r²SCAN gives LaAgC in P4/nmm a density of 6.422 g/cm³, a mean distance to the nearest neighbour of 2.580 Å, a lattice constant a of 3.924 Å, a lattice constant c of 8.689 Å and a mean distance from the C site to its 4 nearest neighbours of 2.444 Å.